{"formula": "Ca2Ni15Sb2", "sg": "R-3m", "xc": "r2SCAN", "calculated VBM–CBM gap [eV]": 0.00}